hydrogenated amorphous silicon carbide (SiC:H) with 42% H (modelled as Si40C44H60), reaction Si-CH3 + H2O → Si-OH + CH4 of one molecule with one Si-CH3 bond, at one 1.88 Å bond picked for a low transition state, with the attacked Si bonded to 2 C and 2 Si, and the leaving C to 3 H and 1 Si at angles of 108°, 109° and 114° to the bond / r2SCAN+rVV10 (remark: not checked against measurements; the glass is a bond-switching model) / energy of the pre-reaction complex relative to the gas-phase molecule and the bare glass: -0.19 eV
gas-phase reaction SiEt2 → SiEt + Et / a collision-limit estimate on PBE0-D3(BJ) (remark: not checked against measurements) / upper-limit estimate of log10(k∞ / s⁻¹) at T = 200 °C: -11.4 / upper-limit estimate of log10(k∞ / s⁻¹) at T = 300 °C: -6.0 / upper-limit estimate of log10(k∞ / s⁻¹) at T = 400 °C: -2.2
an antiparallel bilayer of ZrSe2 in AbC CbA stacking, at +2% biaxial strain, sites lettered from the bottom, anions in capitals / r2SCAN+rVV10 (remark: not checked against measurements) / E − E(AbC AcB): 69.83 meV per unit cell / vertical separation between the closest atomic planes of neighboring layers: 3.710 Å
reaction Si2* → 2 Si* on Al-terminated θ-CuAl2(001) / RPBE//rev-vdW-DF2 (remark: an earlier saddle may be higher; no saddle was found on the path) / ΔE_max of the proposed path vs. adsorbed reactant: 0.19 eV
an isolated pair of neutral Tc and Bi atoms, lowest electronic state found, head-on collision, by centre-of-mass energy / scalar-relativistic PBE0 (remark: not checked against measurements) / r_min at 300 eV: 1.005 Å / r_min at 1000 eV: 0.751 Å / r_min at 3000 eV: 0.550 Å
bare monoclinic ZrO2(-111), ordered monolayer of the phosphonic acid C10H6F17O3P (R-PO(OH)2 → RPO3H* + H*, R = 1H,1H,2H,2H-perfluorodecyl, H* on a surface anion) / rev-vdW-DF2 (remark: this kind of calculation missed its lab check; at one density or more, protons moved, so the layer isn't quite the equation's product) / grafting density that minimizes the energy per molecule (candidates 2.25 and 3.38): 2.25 molecules/nm²
gaseous WCl2(NH2)⁻, triplet, anion of: amidodichlorotungsten / r2SCAN-D4//ωB97X-D3(BJ) (remark: a ground state's spin is unsure) / relative electronic energy of the quintet state (triplet = 0): 0.01 eV
isolated neutral Ge–Os atom pair, lowest electronic state found, the interaction energy over the bare nuclei's repulsion / scalar-relativistic r2SCAN (remark: not checked against measurements; lacks spin-orbit coupling, which matters here) / Coulomb screening factor for atoms 1.6 Å apart: 0.000346 / Coulomb screening factor for atoms 1.8 Å apart: -2.27e-05 / Coulomb screening factor for atoms 2 Å apart: -0.000195
fluorinated anatase TiO2(101), with 10.3 F per nm², reaction Ti* + 4 F* + 4 Al(CH3)3(g) → Ti vacancy + Ti(CH3)4(g) + 4 AlF(CH3)2(g) at a top Ti atom (originally bonded to 4 O and 2 F), 1.16 nm² cell / HSE06-D3(BJ)//r2SCAN+rVV10 (remark: r2SCAN+rVV10 missed its lab check on which materials etch) / overall reaction energy per removed atom: 4.30 eV
gas-phase reaction e + Al(SiH3)Cl2 → SiH3⁺ + AlCl2 + 2e / CCSD(T)//ωB97X-D3(BJ) (remark: not checked against measurements) / thermodynamic threshold energy at 0 K: 11.13 eV
Si, nitrogen interstitial, charge -1, atom: Si with 1 N at 1.64 Å and 3 Si at 2.31 to 2.34 Å, 1.6 Å from the defect / HSE06 ΔSCF on r2SCAN geometries (remark: such values missed their lab check; one k-point can split like atoms by about 0.3 eV; the frozen core may make Si's shifts 10 to 20% too large) / ΔEB(Si 2p) relative to the perfect crystal: -0.70 eV
Si0.5Ge0.5(100)-(2×1), with one H on each dimer atom, then modified (added HF: 2.4 per nm²), recoil ejection of GeH2 from the surface, kick along the outward normal to the group GeH2 as a whole, which has 1 Ge-Si and 1 Ge-Ge bonds to the surface and whose Ge lies 2.98 Å below the highest atom, 1.22 nm² cell at 0 K / DFT (r2SCAN) (remark: not checked against measurements) / energy cost of removing a neutral GeH2 group with both fragment and surface held rigid: 4.42 eV
surface-adsorbed cyclo-CH(SiI3)CHCHCHCH on Si-terminated, (10-11)-oriented hexagonal MoSi2 / r2SCAN+rVV10//rev-vdW-DF2 (remark: the same calculation in rev-vdW-DF2 missed its lab check on binding energies) / Gibbs adsorption energy within the harmonic approximation at 200 °C and 10 Pa: -0.19 eV / Gibbs adsorption energy within the harmonic approximation at 300 °C and 10 Pa: 0.13 eV / Gibbs adsorption energy within the harmonic approximation at 400 °C and 10 Pa: 0.45 eV
amorphous SiO2 surface with OH at an areal density of 4.1 nm⁻², N atom (in C6H20AlN3; bonded to 2 C and Al) of reacted Al(NMe2)3 (turned into C6H20AlN3 (with H2 from the slab, on O)), coverage 0.69 per nm² / HSE06 ΔSCF on r2SCAN+rVV10 geometries (remark: not checked against measurements; one small patch, and a learned potential made the glass; the surface is metastable, as it has a lower form; other products may be lower) / N 1s ΔBE vs. N bonded to 2 C and Al in the gas-phase TDMAA monomer: 0.23 eV
Ti-site-substituted CaTiO3 in the perovskite structure (4 Zr per 8 f.u.), one quasi-random cell, stress-free / DFT-PBEsol (remark: not checked against measurements) / formation energy relative to 0.5 perovskite CaTiO3 + 0.5 perovskite CaZrO3: 81.5 meV per formula unit
SiI3OC(CH3)(CHC(CH3)(O))_ads → acac_ads + SiI3_ads on IrSi(011) (Si termination, b < a < c), acac: acetylacetonate / rev-vdW-DF2 (remark: this method missed its lab check; only an estimate, as no saddle converged; further bonds break past the saddle) / ETS relative to the gas-phase reactant: -1.74 eV
conversion of HCl and Ga(OH)2(PH2)(H2O) to PH3 and GaCl(OH)2(H2O) in an aqueous medium, undissociated molecules at 1 mol/L in pure water, no explicit solvent / r2SCAN-D4/SMD//B3LYP-D4 (remark: checked against only a few measurements) / reaction free energy at 25 °C: -81.9 kJ/mol
ZnInGaO4 (No. 160), vacancy on O's site, ordered model, (1 Zn + 3 In)-coordinated O site, neutral, averaged over directions / PBEsol (partly with r2SCAN force constants) + T-matrix and Boltzmann transport (remark: the same calculation in r2SCAN missed its lab check; the real, disordered material conducts heat much less well; a lower structure may have been missed; this charge state may not be the stable one) / κL at 300 K with 1 × 10¹⁷ defects/cm³: 23.2 W/mK / lattice thermal conductivity (LTC) with 1 × 10^18 defects/cm^3 at T = 300 K: 22.9 W/mK / phonon thermal conductivity at 300 K and a defect density of 1 × 10¹⁹ cm⁻³: 21.1 W/mK / 300 K lattice thermal conductivity at a defect density of 1E20 cm-3: 15.5 W/mK / lattice part of the thermal conductivity at 300 K with 1 × 10²¹ defects per cm³: 8.06 W/mK
Ta dopant on the Hf site at the 180° (010) domain wall in orthorhombic Pca2_1 HfO2, with the tetragonal pattern kept and the polar layers in register, charge +1, defect at (0, 0, 0) of the non-polar parent's cell, one defect per 53 Å² of wall / r2SCAN on r2SCAN+rVV10 geometries (remark: not checked against measurements; uncorrected for its images' field, which can attract the wall) / defect binding energy at the domain wall, where positive values favor binding: 0.211 eV / absolute energy difference between the two domains: 0.000 eV
gas-phase dissociative electron attachment e⁻ + SiCpMe2 → SiMe2 + Cp⁻ / B2GP-PLYP-D3(BJ)//ωB97X-D3(BJ) (remark: not checked against measurements) / thermodynamic threshold energy at 0 K: 0.26 eV
gas-phase dissociation BCl(OiPr)⁺ → BCl + OiPr⁺ (rearranged) / ωB97M-V//ωB97X-D3(BJ) (remark: not checked against measurements) / dissociation energy at 0 K: 3.53 eV
Ti5 on S-deficient monolayer MoS2 (freestanding, one S vacancy per 16 top S sites) / r2SCAN+rVV10 (remark: this method missed its lab check; reactions weren't searched for, so a lower one may exist) / energy of the surface-bond-breaking configuration relative to the lowest-energy intact configuration: -4.48 eV
amorphous In-Zn oxide (In:Zn = 2:1), Zn atom (neighbours O at 1.93, 2.02 and 2.03 Å; H at 1.63 Å; nearest metal Zn at 2.88 Å; 1.63 Å from the defect) at interstitial H (charge -1; as H on metal; nearest metals Zn at 1.6 Å, In at 2.1 Å, In at 3.1 Å, In at 3.6 Å and Zn at 3.6 Å) / HSE06 ΔSCF on r2SCAN geometries (remark: not checked against measurements; a learned potential made the glass; usually not the lowest form at this charge; without the cell's charged background, about 0.2 eV higher per unit of positive charge) / Zn 2p core-level binding energy shift relative to the Zn average in the defect-free film: -0.16 eV
isolated neutral Ru–Tl atom pair, lowest electronic state found, relative to the separate atoms / scalar-relativistic LDA (remark: not checked against measurements) / interaction potential at an internuclear distance of 0.4 Å: 8005.6 eV / interaction potential at an internuclear distance of 0.45 Å: 5580.0 eV / interaction potential at an internuclear distance of 0.5 Å: 3999.9 eV / interaction potential at an internuclear distance of 0.6 Å: 2206.2 eV / interaction potential at an internuclear distance of 0.7 Å: 1274.9 eV / interaction potential at an internuclear distance of 0.8 Å: 749.4 eV